DFT results

* (001) nickel tellurite surface (Pnma, #62): band alignment (HSE06, as a correction to r2SCAN+U) barrier for electrons from GaAs by HSE06 1.55 eV, barrier for holes from GaAs by HSE06 0.90 eV, limiting barrier from GaAs by HSE06 at the most stable face 0.90 eV
* (001) ordered Hf0.75Ti0.25O2 surface (I-42m, #121): band alignment (HSE06, as a correction to r2SCAN) (remark: about 0.6 eV more on a face of like energy) barrier for electrons from GaAs by HSE06 0.38 eV, limiting barrier from GaAs by HSE06 at the most stable face 0.38 eV
* (100) hafnium germanate surface (I4_1/amd, #141): band alignment (HSE06, as a correction to r2SCAN) barrier for electrons from GaAs by HSE06 1.16 eV, barrier for holes from GaAs by HSE06 3.78 eV, limiting barrier from GaAs by HSE06 at the most stable face 1.16 eV
* hafnium tin oxide (HfSnO3) (Pbam, #55), (010) surface plane: band alignment (HSE06, as a correction to r2SCAN) barrier for electrons from GaAs by HSE06 2.18 eV, barrier for holes from GaAs by HSE06 -0.20 eV, limiting barrier from GaAs by HSE06 at the most stable face -0.20 eV